Simulation summary

Task: estimate the r2SCAN meta-GGA result for Sn substituting for Mg (16-fold site) in Mg16ScAl12 in I-43m (1 in 16).
Answer: lattice constant a 10.45 Å, mean distance from the doped site to its 16 nearest neighbours 3.276 Å and change in volume per atom 0.946 %